{"compound": "gaseous CF3O", "system": "name: trifluoromethoxy radical", "method": "ωB97M-V without VV10//ωB97X-D3(BJ)", "remark": "not checked against measurements", "isotropic static electronic polarizability [Å^3]": 3.25}
{"compound": "gaseous Ru(acac)3", "system": "name: tris(acetylacetonato)ruthenium", "method": "ωB97M-V without VV10//ωB97X-D3(BJ)", "remark": "not checked against measurements", "isotropic static electronic polarizability [Å^3]": 37.7}
{"compound": "gaseous CoOI2", "system": "name: diiodooxocobalt", "method": "ωB97M-V without VV10//ωB97X-D3(BJ)", "remark": "not checked against measurements; a ground state's spin is unsure", "isotropic static electronic polarizability [Å^3]": 17.8}
{"compound": "gaseous Se(SiMe3)Cl", "system": "name: chloro(trimethylsilyl)selenium", "method": "ωB97M-V without VV10//ωB97X-D3(BJ)", "remark": "not checked against measurements", "isotropic static electronic polarizability [Å^3]": 15.9}
{"compound": "gaseous InF2Br", "system": "name: bromodifluoroindium", "method": "ωB97M-V without VV10//ωB97X-D3(BJ)", "remark": "not checked against measurements", "isotropic static electronic polarizability [Å^3]": 7.88}
{"compound": "gaseous AlF2(NH2)", "system": "name: amidodifluoroaluminium", "method": "ωB97M-V without VV10//ωB97X-D3(BJ)", "remark": "not checked against measurements", "isotropic static electronic polarizability [Å^3]": 4.64}
{"compound": "gaseous GaH2Cl", "system": "name: chlorodihydridogallium", "method": "ωB97M-V without VV10//ωB97X-D3(BJ)", "remark": "not checked against measurements", "isotropic static electronic polarizability [Å^3]": 6.57}
{"compound": "gaseous InH2(SiMe3)", "system": "name: dihydrido(trimethylsilyl)indium", "method": "ωB97M-V without VV10//ωB97X-D3(BJ)", "remark": "not checked against measurements", "isotropic static electronic polarizability [Å^3]": 16.3}
{"compound": "gaseous TiCl3(OCH2CF3)", "system": "name: trichloro(2,2,2-trifluoroethoxo)titanium", "method": "ωB97M-V without VV10//ωB97X-D3(BJ)", "remark": "not checked against measurements", "isotropic static electronic polarizability [Å^3]": 16.6}
{"compound": "gaseous Nb(O)H", "system": "name: hydridooxoniobium", "method": "ωB97M-V without VV10//ωB97X-D3(BJ)", "remark": "not checked against measurements", "isotropic static electronic polarizability [Å^3]": 10.4}
{"compound": "gaseous AlHFCl", "system": "name: chlorofluorohydridoaluminium", "method": "ωB97M-V without VV10//ωB97X-D3(BJ)", "remark": "not checked against measurements", "isotropic static electronic polarizability [Å^3]": 5.71}
{"compound": "gaseous HfCl3(dmp)", "system": "name: trichloro(3-dimethylaminopropyl)hafnium", "method": "ωB97M-V without VV10//ωB97X-D3(BJ)", "remark": "not checked against measurements", "isotropic static electronic polarizability [Å^3]": 22.0}